DFT results

* rutile TiO2 [P42/mnm], Cu on Ti's site, charge 0, spin 3/2, about C1 symmetry, nucleus: Ti with 6 O at 1.88 to 2.10 Å, 3.49 Å from the atom with the most spin: DFT-HSE06 (remark: hardly checked against measurements for such a metal; a lower, rearranged state exists) isotropic ⁴⁷Ti hyperfine coupling a -0.62 MHz, axial ⁴⁷Ti hyperfine coupling b (A∥ = a + 2b) -0.15 MHz
* H-terminated Si(100)-(2×1) (one H per dimer atom), band of the bend of CH bonded to two C and Ru (mixed with the C-C stretch of CH bonded to two C and Ru; the 4th highest in wavenumber of 6 such; 2 modes per cell) at the reacting site after the step Si-H* + RuCp2 → Si-Ru(C5H5)* + CpH, A_cell = 1.2 nm²: r2SCAN+rVV10 (remark: the product may have lower forms) harmonic wavenumber of the band's lowest mode 1006 cm-1, harmonic wavenumber of the band's highest mode 1013 cm-1
* Cl-covered monoclinic HfO2(-111), 9.2 Cl atoms/nm², reaction Hf(dmae)2* + 2 Cl* → Hf vacancy + HfCl2(dmae)2(g) (dmae = 2-dimethylaminoethoxide) at a top Hf atom (originally bonded to 4 O and 3 Cl), A = 1.31 nm² per surface cell: rev-vdW-DF2//r2SCAN+rVV10 (remark: not checked against measurements; includes the strain of a crowded layer; may include a rearrangement of the surface) desorption energy of the etch product 1.78 eV
* reaction N(CH3)2* + NH3* → HN(CH3)2* + NH2* on Mo/N-terminated β-Mo2N(001): rev-vdW-DF2 N-H distance in the transition state (breaking bond) 1.30 Å, N-H distance in the transition state (forming bond) 1.30 Å, magnitude of the transition state's imaginary frequency (rigid slab) 1044 cm-1, net Bader charge on the adsorbate in the transition state -0.49 e, zero-point correction to the forward barrier -0.12 eV
* aqueous cleavage of the Si-Si bond of Si(OH)-Si under the dimer of a nine-atom cage cut from Si(100) and capped with H (a cluster model of silicon) by water, model with 3 extra explicit waters, reacting directly in pure water without forming an adduct: LC-ωPBE-D3(BJ)/SMD//B3LYP-D4 (remark: this method missed its lab check) Gibbs energy barrier at 25 °C (largest rise from the reactants or any minimum reached first) 106.1 kJ/mol, log10 of the Eyring rate per bond in s⁻¹ (25 °C, in pure water) -5.8
* gas-phase reaction TiCl3(OCH2CF3) → TiCl3 + OCH2CF3: PBE0-D3(BJ) Ti-O distance to the leaving ligand in the reactant 1.738 Å, total Wiberg-Mayer bond order to the leaving ligand 1.12, relaxed force constant of the bond that breaks 441 N/m, Bader charge on the leaving ligand in the reactant -0.50 e, electronic dissociation energy to unrelaxed fragments 413 kJ/mol
* clean (110) surface of tungsten, Si2Cl6 adsorbed on a full inhibitor layer of aniline (bound by aniline → C6H6N* + ½ H2; 2.0 per nm²), less one molecule per cell,, slab cell with a surface area of 1.48 nm²: r2SCAN+rVV10 (remark: not checked against measurements; a better pose may have been missed) molecular adsorption energy (negative if bound) -0.81 eV
* the gas-phase dissociation AsH2(SH) → AsH(SH) + H: ωB97M-V//ωB97X-D3(BJ) (remark: not checked against measurements) bond dissociation energy at 0 K 2.86 eV
* bare, unpassivated (100) TiN, C atom (in C3H9Si; bonded to 3 H and Si, and to Ti of the surface) of reacted SiMe3Cl (split into C3H9Si (on N and Ti) and Cl (on Ti)), surface coverage 0.86 nm⁻²: r2SCAN on r2SCAN+rVV10 geometries (remark: other products may be lower) Bader charge of C (ground state) -0.87 e, Bader charge of C (with the core hole, counting its charge) -1.47 e, adsorbate's gain of Bader electrons with the core hole (which overstates the charge transfer) 0.39
* one He atom on free-standing graphene with a single C vacancy: transition-state theory on rev-vdW-DF2 on r2SCAN+rVV10 geometries (remark: not checked against measurements; assumes that the spin changes freely; rough, by a factor of ten or more; no tunnelling) log10 of the rate of crossing the barrier through the sheet in s⁻¹ (per opening, from the gas at 1 bar, 25 °C) -51.9, log10 of the rate of crossing the barrier through the sheet in s⁻¹ (per opening, from the gas at 1 bar, 400 °C) -19.3
* gas-phase reaction Ga(CH2tBu)Cl2 → GaCl2 + CH2tBu: ωB97M-V//PBE0-D3(BJ) (remark: not checked against measurements) bond dissociation enthalpy at 298 K 308.2 kJ/mol, Gibbs energy of reaction at 298 K and 1 bar 250 kJ/mol, Gibbs energy of reaction at 500 K and 1 bar 208 kJ/mol, Gibbs energy of reaction at 700 K and 1 bar 167 kJ/mol
* amorphous In2O3, In atom (bonded to 6 O at 2.05 to 2.54 Å), non-defective cell, melt-quench realization 3: HSE06 on r2SCAN geometries (remark: such values missed their lab check, which had only other elements; a learned potential made the glass) quadrupole coupling C_Q of ¹¹⁵In 315 MHz